[r2SCAN meta-GGA] Pd5SnSi (space group P4/mmm), (001) surface: adsorption energy of H by r2SCAN = -0.46 eV, adsorption energy of O by r2SCAN = 0.96 eV, adsorption energy of H less that of O by r2SCAN = -1.43 eV